Computed values

OFR2 predicts that Ag<sub>3</sub>Mg<sub>3</sub>Zn<sub>2</sub> [P-62m, #189] (remark: doubtful: it includes the strain energy of another functional's geometry) has a formation energy per atom of -0.1 eV per atom.
r²SCAN+SOC gives Mg3Hg2Te5 [R3m] a harmonic mean of the directional hole effective masses of 0.137 m_e.
r2SCAN gives LaSe2 [Immm] (+0.75% biaxial strain in the (010) plane) an E(ε) − E(0) of 0.879 meV per atom and an average of the two in-plane principal stresses (tension taken as positive) of 0.624 GPa.
PET-OMat-S (machine-learned potential) predicts that D022 Al<sub>3</sub>V (sheared by +6.75% between the [100] and [001] axes) (remark: without LO-TO splitting) has a highest-frequency Γ mode without LO–TO splitting of 388 cm⁻¹.
WC predicts that ordered MoSi<sub>0.5</sub>Ge<sub>1.5</sub> [Cm, #8] (remark: doubtful: the average over energy may be far from the value at the Fermi level itself, and can even change the other way) has an average DOS within approximately ±0.2 eV of the Fermi level of 0.176 states/eV per atom.
r2SCAN gives Cs<sub>2</sub>F<sub>6</sub>LiNa<sub>3</sub> [C2, #5] an ε(0) of 9.
r²SCAN+D3(BJ) predicts that AlAsSeSi [P3m1, #156] (ε_[11-20] = -1%, uniaxial) (remark: without LO-TO splitting) has a highest-frequency Γ mode without LO–TO splitting of 504 cm⁻¹.
HSE06 predicts that CsPb2F5 [I4/mmm] (+1.6% uniaxial strain along [100]) has a calculated E<sub>g</sub> (direct) of 4.816 eV.